DFT results

Sr2Ag in I4/mcm, tetragonal
functional: PBEsol
volume per atom: 36.1 Å³/atom

V3PO7 in R3m, (11-20) surface, 8.0 Å film
functional: PBEsol
highest spin magnetic moment among all atomic sites: 1.685 μB